DFT results

DFT-r2SCAN predicts that In substituting for Sn (4-fold site) in La2Cu4AlSn3 in C222 (1 in 9) has an a-axis length of 6.213 angstrom, a b of 6.207 angstrom, a length of lattice vector c of 10.72 angstrom, a mean distance between the dopant and its 4 nearest neighbours of 2.606 angstrom and a ΔV_atom/V_atom of 0.093 %.
DFT-r2SCAN gives SrCa2O3 in P-3m1 an a-axis length of 3.484 angstrom, a length of lattice vector c of 8.555 angstrom, a mass per unit volume of 3.985 g cm⁻³, a mean nearest-neighbour (NN) spacing of 2.450 angstrom and a Sr–neighbour distance averaged over the 6 closest atoms of 2.533 angstrom.
DFT-r2SCAN predicts that the Cr_Co defect in Heusler MnCo₂Si in Fm3̄m (substituted fraction x = 1/16) (remark: doubtful) has an a-axis length of 5.604 angstrom, a mean distance between the dopant and its 8 nearest neighbours of 2.474 angstrom and a ΔV_atom/V_atom of 1.101 %.
DFT-r2SCAN predicts that the Zn_Cu defect in wurtzite-derived β-copper gallium oxide (substituted fraction x = 1/8) has an a-axis length of 5.392 angstrom, a b of 6.522 angstrom, a length of lattice vector c of 5.378 angstrom, a mean distance between the dopant and its 2 nearest neighbours of 1.989 angstrom and a ΔV_atom/V_atom of 0.447 %.